First-principles data

With r²SCAN+rVV10, we obtain for In₂Ge₂Te₅ (space group R3̄m, rhombohedral) a mass per unit volume of 5.84 g/cm^3, an energy relative to competing phases of 116 meV/atom, a cohesive energy Ec of 3.04 eV per atom and a density of states at the Fermi level of 0.16 per eV per atom.
With DFT-r2SCAN, we obtain for MoSrSiO₆ (space group P1, triclinic) a mass per unit volume of 4.05 g/cm^3, an energy relative to competing phases of 46 meV/atom and a cohesive energy Ec of 6.05 eV per atom.
In the lab, FeS (P4/nmm) shows a density of 4.3 g/cm³ (mackinawite, natural mineral, minor Ni, calculated from X-ray cell). In the lab, FeS (phase not stated) shows a cohesive energy of 792 kJ/mol (heats of formation). Calculations on mackinawite (iron(II) sulfide) (space group P4/nmm, tetragonal) with DFT-r2SCAN yield a mass per unit volume of 3.74 g/cm^3 and a cohesive energy Ec of 4.36 eV per atom.
Calculations on Ga₂B₃ (space group P3̄m1, trigonal) with DFT-r2SCAN yield a mass per unit volume of 4.20 g/cm^3, an energy relative to competing phases of 218 meV/atom, a cohesive energy Ec of 4.63 eV per atom and a density of states at the Fermi level of 0.15 per eV per atom.
Calculations on Au₃Pd₄V₂ (space group Immm, orthorhombic) with DFT-r2SCAN yield a mass per unit volume of 13.26 g/cm^3, an energy relative to competing phases of 20 meV/atom, a cohesive energy Ec of 4.21 eV per atom and a density of states at the Fermi level of 0.61 per eV per atom.
With DFT-r2SCAN, we obtain for Al₂BaGe (space group C2/m, monoclinic) a mass per unit volume of 4.27 g/cm^3, an energy relative to competing phases of 36 meV/atom, a cohesive energy Ec of 3.70 eV per atom and a density of states at the Fermi level of 0.31 per eV per atom.
Calculations on InAuZn₂O₄ (space group P6̄m2, hexagonal) with DFT-r2SCAN yield a mass per unit volume of 7.95 g/cm^3, an energy relative to competing phases of 11 meV/atom and a cohesive energy Ec of 3.92 eV per atom.
Calculations on Co₂MnB (space group Cm, monoclinic) with DFT-r2SCAN yield a mass per unit volume of 7.66 g/cm^3, an energy relative to competing phases of 305 meV/atom, a cohesive energy Ec of 4.70 eV per atom and a density of states at the Fermi level of 0.43 per eV per atom.